DFT results

According to DFT-PBEsol, Sb4Te4Se3S in P1 (-1% uniaxial strain along [010]) has a lattice parameter along the a axis of 7.281 Å, a unit-cell parameter b of 7.513 Å, a unit-cell edge length c of 7.810 Å, a ρ of 6.105 g cm⁻³, a mean nearest-neighbour (NN) spacing of 2.648 Å and a d_min(Se–first shell) of 2.589 Å.

According to rVV10, stannous selenide in P2₁/m, no. 11 (uniaxial strain ε = -2% along [100]) has a lattice parameter along the a axis of 4.308 Å, a unit-cell parameter b of 4.358 Å, a unit-cell edge length c of 6.306 Å, a ρ of 5.824 g cm⁻³, a mean nearest-neighbour (NN) spacing of 2.779 Å and a d_min(Sn–first shell) of 2.779 Å. In experiments on unstrained SnSe (orthorhombic distorted rock salt, Pnma), the density is 6.18 g/cm³ (300 K).

At the DFT-r2SCAN level, SrSn₃Ti₄O₁₂ in Amm2, no. 38 (at a pressure of 4 GPa) shows a lattice parameter along the a axis of 7.703 Å, a unit-cell parameter b of 7.660 Å, a unit-cell edge length c of 8.361 Å, a ρ of 5.569 g cm⁻³, a mean nearest-neighbour (NN) spacing of 1.964 Å and a d_min(Sn–first shell) of 2.275 Å.

At the DFT-PBEsol level, VRuCoNi in Pmmm, no. 47 shows a lattice parameter along the a axis of 3.517 Å, a unit-cell parameter b of 3.573 Å, a unit-cell edge length c of 3.666 Å, a ρ of 9.722 g cm⁻³ and a mean nearest-neighbour (NN) spacing of 2.507 Å.